We ran WC on NbVCN (P-6m2, no. 187) and found that its density of electronic states g(E) within roughly 0.2 eV on either side of the Fermi level is 0.591 states/eV per atom, its spin polarization P close to the Fermi level is 19.71 % and its highest spin moment of any atom is 0.438 Bohr magnetons.
We ran DFT-PBEsol on Cu2Ge (P-62m) and found that its density of electronic states g(E) within roughly 0.2 eV on either side of the Fermi level is 0.295 states/eV per atom.
We ran SCAN on CaCuCN (P4/nmm, no. 129) and found that its density of electronic states g(E) within roughly 0.2 eV on either side of the Fermi level is 0.347 states/eV per atom.
We ran DFT (LDA) on YScPdCu (Amm2, no. 38) and found that its density of electronic states g(E) within roughly 0.2 eV on either side of the Fermi level is 0.721 states/eV per atom and its mean Fermi velocity ⟨vF⟩ is 3.626 10⁵ m/s.
When V2CuC (R3m, no. 160) (on the lattice of V2RhC) is calculated with r²SCAN+SOC, the density of electronic states g(E) within roughly 0.2 eV on either side of the Fermi level is 0.894 states/eV per atom and the mean Fermi velocity ⟨vF⟩ is 2.396 10⁵ m/s.
When ordered Si0.5Ge0.5 (R3, no. 146) is calculated with GAM, the density of electronic states g(E) within roughly 0.2 eV on either side of the Fermi level is 0.070 states/eV per atom.
We ran BEEF-vdW on SrAg2GaAl (Imm2, no. 44) (on the lattice of SrAg2GaSn) and found that its density of electronic states g(E) within roughly 0.2 eV on either side of the Fermi level is 0.471 states/eV per atom.
When Pt3Cd (Pm-3m, no. 221) (on the lattice of Pt3In) is calculated with DFT-PBEsol, the density of electronic states g(E) within roughly 0.2 eV on either side of the Fermi level is 0.916 states/eV per atom and the mean Fermi velocity ⟨vF⟩ is 4.321 10⁵ m/s.
We ran r²SCAN+D4 on LaGa3Al4 (P4/mmm) and found that its density of electronic states g(E) within roughly 0.2 eV on either side of the Fermi level is 0.348 states/eV per atom.
When W2Cu3Zn (P4/mmm, no. 123) (on the lattice of W2Ir3Zn) is calculated with MVS, the density of electronic states g(E) within roughly 0.2 eV on either side of the Fermi level is 0.403 states/eV per atom.
We ran AM05 on L21 NbRu2Al (+1.5% uniaxial strain along [111], other dimensions held) and found that its density of electronic states g(E) within roughly 0.2 eV on either side of the Fermi level is 0.079 states/eV per atom, its energy difference ΔE with respect to the unstrained lattice is 3.926 meV atom⁻¹ and its uniaxial tensile stress (negative in compression) is 5.884 GPa.
We ran AM05 on Ag2Rh5 (I4/mmm) (+3% uniaxial strain along [001], other dimensions held) and found that its density of electronic states g(E) within roughly 0.2 eV on either side of the Fermi level is 1.212 states/eV per atom.
When MgTi2Zr (P4mm) is calculated with WC, the density of electronic states g(E) within roughly 0.2 eV on either side of the Fermi level is 0.820 states/eV per atom.
When CaPd2AgZn2 (P-3m1, no. 164) is calculated with BEEF-vdW, the density of electronic states g(E) within roughly 0.2 eV on either side of the Fermi level is 0.401 states/eV per atom, the Hill shear modulus is 23.89 GPa, the E_VRH is 63.25 GPa, the second-order elastic constant C11 is 120.6 GPa, the second-order elastic constant C12 is 65.62 GPa and the second-order elastic constant C13 is 38.05 GPa.
When Ti4PtAg (Cmmm, no. 65) is calculated with WC, the density of electronic states g(E) within roughly 0.2 eV on either side of the Fermi level is 0.791 states/eV per atom.
We ran BEEF-vdW on ordered Sr0.5Ca0.5Ag (Amm2, no. 38) and found that its density of electronic states g(E) within roughly 0.2 eV on either side of the Fermi level is 0.636 states/eV per atom and its mean Fermi velocity ⟨vF⟩ is 5.170 10⁵ m/s.